[HSE06 on r2SCAN geometries] reduced-density amorphous InGaZnO4 (ρ = 5.24 g cm⁻³), O atom (bonded to 1 In, 1 Ga and 1 Zn; 3.48 Å from the defect) at an O vacancy (charge 0; the missing O was bonded to 2 Ga and 2 Zn; nearest metals Ga at 1.5 Å, Ga at 1.6 Å, Zn at 2.5 Å, Zn at 3.3 Å and Zn at 3.6 Å) (remark: such values missed their lab check; a learned potential made the glass): ¹⁷O quadrupole coupling constant (C_Q) = 5.13 MHz